HSE03 run on scacchite (MnCl2) [R-3m] (remark: not the ground state) finished: largest spin moment on one atom = 4.572 μB
DFT-PBEsol run on FeOF [Pmn2₁], -2.4% biaxial strain in the (001) plane finished: largest spin moment on one atom = 3.508 μB, mean in-plane stress, positive in tension = -3.944 GPa [observed: unstrained FeOF (tetragonal, P42/mnm): ordered moment = 4.8 μB (for Fe, neutron diffraction)]
DFT-r2SCAN run on La₃MnSnO₈ [Cmcm] finished: largest spin moment on one atom = 1.810 μB
DFT-PBE run on MnAl [Pm-3m], on the lattice of MnZn finished: largest spin moment on one atom = 2.664 μB [observed: unstrained MnAl (τ, P4/mmm): ordered moment = 1.94 μB (for Mn)]
PBE+U run on Ba₂GdSbO₆ double perovskite finished: largest spin moment on one atom = 6.830 μB
DFT-PBE run on La₂FeAlO₆ [Fm-3m] finished: largest spin moment on one atom = 4.012 μB
rSCAN run on Rb₂ZnNiCl₆ [P-3m1] finished: largest spin moment on one atom = 1.568 μB
DFT-r2SCAN run on CsMnW2O8 [P-1] finished: largest spin moment on one atom = 3.710 μB
DFT-r2SCAN run on NaCoSiO₄ [Pnma] finished: largest spin moment on one atom = 3.030 μB
DFT-r2SCAN run on Cu2FeSnS4 [Fmm2], +1.5% uniaxial strain along [100] finished: largest spin moment on one atom = 3.246 μB, energy relative to the unstrained cell = 1.144 meV/atom, uniaxial stress, positive in tension = 1.345 GPa
PBE+U run on PbFeBO₄ [Pnma] finished: largest spin moment on one atom = 4.310 μB
PBE+U run on Ca₂CoAl₃O₈ [P2₁] finished: largest spin moment on one atom = 3.030 μB
r²SCAN+rVV10 run on ScBiFe₂O₆ [R3], spins ferromagnetic finished: largest spin moment on one atom = 3.846 μB
PBE+U run on Cs2LiFe3F12 [C2/m] finished: largest spin moment on one atom = 4.420 μB
PBE+U run on CsVRe2O8 [P-3m1] finished: largest spin moment on one atom = 2.410 μB
PBE+U run on LiZnFeF₆ [P-31c] finished: largest spin moment on one atom = 4.420 μB
DFT-PBEsol run on BaMnO₃ [P6₃mc], -0.75% biaxial strain in the (0001) plane finished: largest spin moment on one atom = 2.682 μB, energy relative to the unstrained cell = 1.255 meV/atom, mean in-plane stress, positive in tension = -1.614 GPa [observed: unstrained BaMnO3 (hexagonal, P63/mmc): ordered moment = 3 μB (for Mn, 1.8 K)]
PBE+U run on Ag6Ti2MnF18 [P-3m1] finished: largest spin moment on one atom = 3.050 μB
DFT-PBEsol run on EuHfO₂S [P4/mmm] finished: largest spin moment on one atom = 6.624 μB
DFT-PBE run on LaMnGe₂ [I4₁/amd] finished: largest spin moment on one atom = 3.290 μB
DFT-r2SCAN run on NiGaBO4 [Pnma] finished: largest spin moment on one atom = 1.690 μB
DFT-r2SCAN run on Sr₂MnBiO₆ [Fm-3m] finished: largest spin moment on one atom = 3.260 μB
DFT-r2SCAN run on VFeI₆, sheet finished: largest spin moment on one atom = 3.688 μB
PBE+U run on Mn₂GaAlO₅ [P6₃/mmc] finished: largest spin moment on one atom = 4.560 μB